Task: estimate the r2SCAN+rVV10 result for the reaction O-H* + Ru(tmm)(CO)3 → O-Ru(CO)3(tmm·H)* (Ru(tmm)(CO)3 = tricarbonyl(trimethylenemethane)ruthenium) on model native oxide of W: a-WO3, 4.1 OH nm⁻² (1.46 nm² supercell) (remark: one patch of a glass that a learned potential made).
Answer: Bader charge of the reacting O atom at the transition state -1.01 e, Bader charge of the reacting H atom at the transition state 0.32 e, Bader charge of the reacting Ru atom at the transition state 0.95 e and Bader charge of the reacting C atom at the transition state -0.22 e

Q: What does r²SCAN give for a Hf atom (bonded to 5 O at 1.90 to 2.18 Å; 3.7 Å into the amorphous HfO2 from the electrode's outer plane) in a stack of non-crystalline HfO2 confined between the (001) faces of two TiN electrodes (remark: one small model of the interface; the stack has a lower, rebuilt form)?
A: The Bader charge of Hf (ground state) is 2.66 e.

Task: estimate the LAK on r2SCAN geometries result for an O atom (bonded to 3 In and 1 Zn; 3.88 Å from the defect) at interstitial H (charge +1; as a hydroxyl; nearest metals In at 2.6 Å, In at 2.7 Å, In at 2.9 Å, In at 3.0 Å and In at 3.2 Å) in amorphous In-Zn oxide (In:Zn = 5:1) (remark: such values missed their lab check; a learned potential made the glass).
Answer: quadrupole coupling C_Q of ¹⁷O -3.21 MHz

Q: What does transition-state theory on ωB97M-V//PBE0-D3(BJ) give for the gas-phase reaction SiH2I2 + H2O → SiH2I(OH) + HI (remark: not checked against measurements; the barrier from the reactants' complex may be much higher)?
A: The log10 of the rate per molecule in s⁻¹ under 100 Pa of the co-reactant (200 °C) is -2.4, the log10 of the rate per molecule in s⁻¹ under 100 Pa of the co-reactant (300 °C) is -1.5 and the log10 of the rate per molecule in s⁻¹ under 100 Pa of the co-reactant (400 °C) is -0.9.